Compound; Space group; System; Functional; Remark; Result
Ga7P6Sb; No. 160; neutral phosphorus vacancy defect (site 4 of 6), periodic cell with 42 atoms; SOGGA11; doubtful; "net spin moment of the cell 0.244 μB; largest spin moment on one atom 0.024 μB"
ZrTaSi(1 0 0) slab; No. 129; thickness t = 3.8 Å; DFT-HSE06; doubtful: it includes the strain energy of another functional's geometry; surface energy 2.52 J/m2
MgCd2S3(0 1 0) slab; No. 36; thickness t = 10.6 Å; DFT-HSE06; -; surface energy 0.44 J/m2
MgPb2SSe2; No. 156; neutral magnesium vacancy defect, periodic cell with 24 atoms; DFT-r2SCAN; -; "theoretical widest gap near the Fermi level 0.541 eV; theoretical gap between filled and empty levels 0.000 eV"
MgCdZn2O4; P-42m; neutral Zn vacancy, 32-atom cell; TASK; -; "net spin moment of the cell 2 μB; largest spin moment on one atom 0.265 μB"
URh2Ge2(1 0 0) slab; No. 129; thickness t = 4.1 Å; DFT-r2SCAN; "not the ground state; doubtful: it includes the strain energy of another functional's geometry"; surface energy 1.31 J/m2
Sc2PAs; No. 166; neutral arsenic vacancy defect, periodic cell with 28 atoms; DFT-HSE06; -; density of states within about 0.4 eV of the Fermi level 0.177 states/eV per atom
Te2Se; -; neutral tellurium vacancy defect (3-fold site) in a sheet, periodic cell with 48 atoms; DFT-HSE06; doubtful: the cells may differ in a second way, such as a distortion that only some of them made, so their differences needn't come from the stated change; electron affinity 4.64 eV
Ni3AuInBi(11-20) slab; No. 156; thickness t = 8.8 Å; AM05; -; density of states within about 0.2 eV of the Fermi level 0.745 states/eV per atom
InAlPSb; P2221; As substituting for Sb, 1 in 8; optB86b-vdW; -; "theoretical widest gap near the Fermi level 0.343 eV; theoretical gap between filled and empty levels 0.343 eV"
Sc3Hf9Al22Ga2; P1; close pair; DFT-r2SCAN; -; density of states within about 0.4 eV of the Fermi level 0.330 states/eV per atom
Ti2Al5; I4/mmm; -; DFT-PBEsol; -; density of states within about 0.4 eV of the Fermi level 0.684 states/eV per atom
Ti3Ta3Si4; No. 5; neutral titanium vacancy defect (site 1 of 2), periodic cell with 30 atoms; DFT-r2SCAN; -; density of states within about 0.4 eV of the Fermi level 0.443 states/eV per atom
BaCu2Si(1 0 0) slab; No. 59; thickness t = 12.5 Å; HSEsol+SOC; doubtful; density of states within about 0.2 eV of the Fermi level 0.199 states/eV per atom
GaPtAg6; P4/mmm; -; PET-MAD-S 1.6 (machine-learned potential); -; volume 16.9 Å³/atom
Nb4W5(1 0 0) slab; No. 139; thickness t = 19.2 Å; HISS; -; work function 3.83 eV
Pd5Ni(1 0 1) slab; No. 123; thickness t = 10.6 Å; HISS; doubtful: it includes the strain energy of another functional's geometry; surface energy 1.21 J/m2
WMoSSe3; Pm; sheet, 2 layers; rev-vdW-DF2; doubtful; mean electron mass 0.65 m_e
LiScF4; I41/a; (001) surface, 10.0 Å film; r2SCAN+rVV10; -; electron affinity 2.95 eV
Ag2TeS3; Cc; Mn substituting for Ag (site 1 of 2), 1 in 12; DFT-r2SCAN; -; "theoretical widest gap near the Fermi level 0.331 eV; theoretical gap between filled and empty levels 0.196 eV"
Sc2Ni6Si; -; slab cut parallel to the (100) plane, roughly 8 angstroms thick, using the ordered phase's crystallographic axes, outermost nickel atoms replaced by cobalt; HSEsol; doubtful; work function 3.90 eV
Mg2VO4; Fd-3m; -; DFT-r2SCAN; -; "density of states within about 0.4 eV of the Fermi level 0.365 states/eV per atom; spin polarisation near the Fermi level 100 %; largest spin moment on one atom 0.869 μB"
CoNi5PdSb; I212121; -; SOGGA11; -; net moment 0.50 μB/atom
D03 Fe3Al; -; scandium-on-aluminum substitution, 1-in-8 replacement; PBEsol+DMFT; -; "largest lasting moment of a d shell in the paramagnet 2.313 μB; largest instantaneous moment of a d shell 2.609 μB"